DFT results

HSE predicts that Ba2MnH7 (space group Imm2) has a calculated minimum direct band gap of 2.92 eV.